Measurements on Y3Al5O12 (Ia-3d) find an optical gap of 6.2 eV (garnet, approximate, ultraviolet absorption). YAG (Y3Al5O12) [Ia-3d] was studied in MS2, where its calculated smallest valence-to-conduction band separation at the same k-point equals 4.88 eV.